Sr₂Au₅Ga₄ [Fmmm] by r²SCAN → width of hyperbolic range 0.00 eV, mean interband ε2 from 800 to 2500 nm 47
BaPd2InSn [P4/nmm] by r²SCAN → width of hyperbolic range 0.00 eV, mean interband ε2 from 800 to 2500 nm 34
Nb2V3W2 [C2/m] by r²SCAN → width of hyperbolic range 0.00 eV, mean interband ε2 from 800 to 2500 nm 51
Mg₇In₂Al₂ [C2/m] by r²SCAN → width of hyperbolic range 0.00 eV, mean interband ε2 from 800 to 2500 nm 88